Calculated properties

At the GGA-PBEsol level, cation-deficient wurtzite Al0.75Sc0.25N with 2.08% of cation sites vacant to compensate Si on 6.25% of cation sites ((0001) film, -2% epitaxial strain, one Al32Sc12Si3N48 SQS supercell) (remark: not checked against measurements) shows a cell length a of 3.154 Å and a lattice constant c of 5.087 Å.
According to DFT-LDA, the polar Pca2₁ phase of ZrO2 with 18.8 cat.% Tm and compensating vacancies on 4.69% of O sites (unstressed, disorder represented by a single Zr26Tm6O61 quasirandom cell) (remark: not checked against measurements; the polar phase is strongly distorted) has a cell length a of 5.168 Å, a b of 5.081 Å and a lattice constant c of 5.088 Å.
According to GGA-PBEsol, Y-doped layered hexagonal Al0.67Sc0.33N (2.08% of cation sites, layers held flat) (unstressed, disorder represented by a single Al31Sc16YN48 quasirandom cell) (remark: not checked against measurements) has a cell length a of 3.451 Å and a lattice constant c of 4.283 Å.
At the r²SCAN+rVV10 level, Y-doped layered hexagonal GaN (16.7% of cation sites, layers held flat) (εxx = εyy = -2% referred to the wurtzite phase's (0001) plane, one SQS realization, Ga40Y8N48) (remark: not checked against measurements) shows a cell length a of 3.219 Å and a lattice constant c of 5.651 Å.
According to r2SCAN meta-GGA, zincblende Al0.67Sc0.33N with 12.5% B cation substitution (unstressed, disorder represented by a single Al26Sc16B6N48 quasirandom cell) (remark: not checked against measurements) has a cell length a of 4.467 Å.
According to HSE06 hybrid DFT, Li and Hf co-doped wurtzite AlN (12.5% and 25% of cation sites, respectively) (unstressed, disorder represented by a single Al30Hf12Li6N48 quasirandom cell) (remark: not checked against measurements) has a cell length a of 3.299 Å and a lattice constant c of 4.873 Å.
According to GGA-PBEsol, Pca2_1 HfO2 with 12.5 cat.% Y clustered on adjacent cation sites and compensating V_O on 3.12% of O sites (relaxed lattice, Hf28Y4O62 simulation cell) (remark: not checked against measurements) has a cell length a of 5.227 Å, a b of 5.063 Å and a lattice constant c of 5.101 Å.
According to HSE06 hybrid DFT, polar orthorhombic (Pca21) Hf0.5Zr0.5O2 with Lu on 12.5% of the cation sites and Ta on 12.5% of the cation sites (stress-free, one quasi-random Hf12Zr12Lu4Ta4O64 cell) (remark: not checked against measurements) has a cell length a of 5.262 Å, a b of 5.051 Å and a lattice constant c of 5.082 Å.
According to r²SCAN+rVV10, the 8-formula-unit anatase TiO2 cell containing 2 substitutional La_Ti and 2 interstitial Li_i (most stable of the configurations tested, unstressed P-1 structure, axes as in ideal anatase with a ≤ b) (remark: not checked against measurements; the anatase cell is partly reconstructed) has an a-axis length of 3.759 Å, a lattice constant b of 3.845 Å, a lattice parameter c of 11.201 Å, a volume per f.u. of 39.60 Å³ and a maximum absolute deviation of the lattice angles α, β, γ from 90° of 11.5 deg.
According to GGA-PBEsol, layered hexagonal (held flat) AlN with Nd on 25% of the cation sites (stress-free, one quasi-random Al36Nd12N48 cell) (remark: not checked against measurements) has a cell length a of 3.544 Å and a lattice constant c of 4.430 Å.
At the r2SCAN meta-GGA level, a random fcc Al0.917Ag0.083 alloy shows a unit cell parameter a of 4.008 Å, a mean first-neighbor Ag-Ag distance of 2.891 Å, a mean nearest-neighbour Ag-Al distance of 2.841 Å and a mean first-neighbor Al-Al distance of 2.833 Å.
According to DFT-LDA, the polar Pca2₁ phase of ZrO2 with 6.25 cat.% Y and compensating vacancies on 1.56% of O sites ((001) film, -3% epitaxial strain, one Zr30Y2O63 SQS supercell) (remark: not checked against measurements) has a cell length a of 5.064 Å, a b of 4.881 Å and a lattice constant c of 5.175 Å.
According to RPBE, NbRh (P2/m, #10) (remark: the lattice has imaginary phonons at 295 K in one or more functionals) has a cell length a of 4.9153 Å, a lattice constant b of 2.8702 Å and a lattice parameter c of 7.098 Å.
According to r2SCAN meta-GGA, B-doped layered hexagonal GaN (6.25% of cation sites, layers held flat) (unstressed, disorder represented by a single Ga45B3N48 quasirandom cell) (remark: not checked against measurements) has a cell length a of 3.227 Å and a lattice constant c of 4.967 Å.
At the GGA-PBEsol level, polar orthorhombic (Pca21) HfO2 with Sc on 9.38% of the cation sites and P on 9.38% of the cation sites (unstressed, disorder represented by a single Hf26Sc3P3O64 quasirandom cell) (remark: not checked against measurements) shows a cell length a of 5.260 Å, a b of 5.004 Å and a lattice constant c of 5.054 Å.
At the GGA-PBEsol level, anatase TiO2 with 4 interstitial H and 1 Ti vacancy in 8 formula units (space group P1, fully optimized lattice, most stable atomic arrangement found, axes referred to ideal anatase with a ≤ b) (remark: not checked against measurements) shows an a-axis length of 3.724 Å, a lattice constant b of 3.804 Å, a lattice parameter c of 9.697 Å, a volume per f.u. of 34.33 Å³ and a maximum absolute deviation of the lattice angles α, β, γ from 90° of 0.5 deg.
At the DFT-LDA level, the 16-formula-unit anatase TiO2 cell containing 1 substitutional Y_Ti and 1 interstitial H_i (most favorable arrangement found, cell and ions relaxed, space group Pm, axes referred to ideal anatase, a ≤ b) (remark: not checked against measurements; its symmetry isn't settled) shows an a-axis length of 3.759 Å, a lattice constant b of 3.762 Å, a lattice parameter c of 9.651 Å, a volume per f.u. of 34.12 Å³ and a maximum absolute deviation of the lattice angles α, β, γ from 90° of 0.4 deg.
At the r²SCAN+rVV10 level, polar orthorhombic HfO2 with Ce substituting for 12.5% of the cations ((111) film, -2% epitaxial strain, one Hf28Ce4O64 SQS supercell) (remark: not checked against measurements) shows a cell length a of 5.221 Å, a b of 5.042 Å and a lattice constant c of 5.084 Å.
At the r²SCAN+rVV10 level, layered hexagonal (held flat) AlN with Nd on 8.33% of the cation sites (stress-free, one quasi-random Al44Nd4N48 cell) (remark: not checked against measurements) shows a cell length a of 3.359 Å and a lattice constant c of 4.307 Å.
At the DFT-LDA level, polar orthorhombic (Pca21) Hf0.5Zr0.5O2 with Nb on 12.5% of the cation sites and N on 6.25% of the anion sites (stress-free, one quasi-random Hf14Zr14Nb4O60N4 cell) (remark: not checked against measurements) shows a cell length a of 5.186 Å, a b of 4.976 Å and a lattice constant c of 5.007 Å.
At the DFT-LDA level, layered hexagonal (held flat) GaN with Ca on 8.33% of the cation sites and Si on 8.33% of the cation sites (stress-free, one quasi-random Ga40Ca4Si4N48 cell) (remark: not checked against measurements) shows a cell length a of 3.338 Å and a lattice constant c of 4.532 Å.
In experiments on ScAl (Pm-3m), a = 3.45 Å (CsCl type, 298 K). According to RPBE, B2 ScAl (Pm-3m, #221) has a cell length a of 3.4108 Å.
At the DFT-LDA level, polar orthorhombic HfO2 (No. 29) with 3.12% of the anions replaced by N and 1.56% of the O sites vacant to balance charge (Hf32O61N2 supercell, +2% biaxial strain in the (001) film plane) (remark: not checked against measurements) shows a cell length a of 5.282 Å, a b of 5.079 Å and a lattice constant c of 4.953 Å.
At the r²SCAN+rVV10 level, zirconium-doped, cation-deficient Al0.75Sc0.25N, hexagonal BN-like polymorph with planarity enforced, 12.5% dopant and 4.17% compensating vacancies on cation sites (unstressed, disorder represented by a single Al28Sc12Zr6N48 quasirandom cell) (remark: not checked against measurements) shows a cell length a of 3.458 Å and a lattice constant c of 4.360 Å.